First-principles data

1. FeCu4Zn5 (No. 123): r2SCAN Im ε_inter at ħω = 3 eV 11, Im ε_inter at ħω = 5 eV 6.4
2. CaPt2Ga2 (P4/nmm): r2SCAN Im ε_inter at ħω = 3 eV 6.9, Im ε_inter at ħω = 5 eV 6.2
3. Sc4CuAl12 (No. 229): r2SCAN Im ε_inter at ħω = 3 eV 20, Im ε_inter at ħω = 5 eV 9.9
4. YSc2Pd4Al (No. 166): r2SCAN Im ε_inter at ħω = 0.5 eV 124, Im ε_inter at ħω = 0.75 eV 58, Im ε_inter at ħω = 1 eV 33, Im ε_inter at ħω = 1.25 eV 18, Im ε_inter at ħω = 1.5 eV 17, Im ε_inter at ħω = 2 eV 9.8
5. Hg2SeS (No. 156): r2SCAN+rVV10 Im ε_inter at ħω = 0.5 eV 4.0, Im ε_inter at ħω = 0.75 eV 3.6, Im ε_inter at ħω = 1 eV 3.2, Im ε_inter at ħω = 1.25 eV 3.0, Im ε_inter at ħω = 1.5 eV 3.0, Im ε_inter at ħω = 2 eV 3.8
6. Y2Au4InAl3 (P-4m2): r2SCAN Im ε_inter at ħω = 0.5 eV 60, Im ε_inter at ħω = 0.75 eV 32, Im ε_inter at ħω = 1 eV 19, Im ε_inter at ħω = 1.25 eV 17, Im ε_inter at ħω = 1.5 eV 19, Im ε_inter at ħω = 2 eV 9.7
7. MgPd2P (No. 62): r2SCAN Im ε_inter at ħω = 0.5 eV 56, Im ε_inter at ħω = 0.75 eV 33, Im ε_inter at ħω = 1 eV 24, Im ε_inter at ħω = 1.25 eV 17, Im ε_inter at ħω = 1.5 eV 17, Im ε_inter at ħω = 2 eV 16
8. TiVS2 (Pmma): r2SCAN Im ε_inter at ħω = 0.5 eV 23, Im ε_inter at ħω = 0.75 eV 17, Im ε_inter at ħω = 1 eV 21, Im ε_inter at ħω = 1.25 eV 15, Im ε_inter at ħω = 1.5 eV 12, Im ε_inter at ħω = 2 eV 13